Mo3B2 (P4/mbm, No. 127), C substitutional on B, 1 of 12 replaced; r²SCAN; unit-cell parameter a 5.996 Å; lattice constant c 3.148 Å; average distance from the dopant site to its nearest neighbor 1.885 Å; volume change per atom -0.422 %
NiCuAl3 (P3m1, No. 156); GGA-PBE; unit-cell parameter a 4.104 Å; lattice constant c 4.932 Å
AuCdSn2 (P-3m1, No. 164); GGA-PBEsol; unit-cell parameter a 4.497 Å; lattice constant c 5.596 Å; density 9.263 g/cm3; nearest-neighbor distance averaged over all atoms 2.820 Å; shortest interatomic distance 2.798 Å
ordered ZnSn0.5Ge0.5O3 (R3, No. 146), Ga substitutional on Ge, 1 of 4 replaced; GGA-PBEsol; unit-cell parameter a 5.160 Å; lattice constant c 13.67 Å; average distance from the dopant site to its 6 nearest neighbors 1.992 Å; volume change per atom 0.646 %
C40 tantalum disilicide (P6_222, No. 180), Ga substitutional on Si, Ga doping level: 5.56%; GGA-PBEsol; unit-cell parameter a 4.771 Å; lattice constant c 6.578 Å; average distance from the dopant site to its 14 nearest neighbors 2.851 Å; volume change per atom 0.628 %
W6C5 (C2/m, No. 12); r²SCAN; unit-cell parameter a 5.292 Å; lattice parameter b 9.181 Å; lattice constant c 5.271 Å; density 15.99 g/cm3; nearest-neighbor distance averaged over all atoms 2.149 Å; cell angle beta (conventional cell) 109.4 °
ordered Hf0.8Ti0.2C (R-3m, No. 166), B substitutional on C (site 3 of 3), B doping level: 20%; r²SCAN; unit-cell parameter a 3.257 Å; lattice constant c 40.21 Å; average distance from the dopant site to its 6 nearest neighbors 2.360 Å; volume change per atom 2.300 %
Sb4SeTe5 (Cm); GGA-PBE; unit-cell parameter a 21.17 Å; lattice parameter b 4.287 Å; lattice constant c 7.426 Å; density 5.975 g/cm3; nearest-neighbor distance averaged over all atoms 2.981 Å; cell angle beta (conventional cell) 96.87 °
LiBiHf2O6 (R3, No. 146), Ni substitutional on Li, 1 of 4 replaced; GGA-PBEsol; unit-cell parameter a 5.574 Å; lattice constant c 14.20 Å; average distance from the dopant site to its 6 nearest neighbors 2.288 Å; volume change per atom -0.203 %
ordered Si0.5Ge0.5 (Cm, No. 8), As substitutional on Ge (site 3 of 5), As doping level: 10%; GGA-PBEsol; unit-cell parameter a 20.32 Å; lattice parameter b 3.938 Å; lattice constant c 5.550 Å; average distance from the dopant site to its 4 nearest neighbors 2.443 Å; volume change per atom -0.268 %
GST-124 (GeSb2Te4) (R-3m, No. 166); r²SCAN; unit-cell parameter a 4.293 Å; lattice constant c 39.30 Å [experiment: a = 4.24, c = 41.125 Å (stable, layered)]
TaSeTe (R3m, No. 160); PBE+D3(BJ); unit-cell parameter a 3.525 Å; lattice constant c 19.55 Å
Co3Ni2Si10 (P-1, No. 2); GGA-PBE; unit-cell parameter a 3.803 Å; lattice parameter b 6.575 Å; lattice constant c 8.509 Å
Ta3SbO10 (Pm); GGA-PBEsol; unit-cell parameter a 5.287 Å; lattice parameter b 3.537 Å; lattice constant c 12.42 Å
yttrium monoantimonide (YSb), thin (001)-oriented layer, roughly 9 angstroms thick; GGA-PBE; unit-cell parameter a 4.387 Å; nearest-neighbor distance averaged over all atoms 3.050 Å; thickness t measured between outermost atomic centres 6.399 Å
Mg2GeSiO6 (R3), Au substituting for Mg (site 2 of 2), 1 in 8; GGA-PBEsol; unit-cell parameter a 4.890 Å; lattice constant c 13.85 Å; average distance from the dopant site to its 6 nearest neighbors 2.264 Å; volume change per atom 2.788 %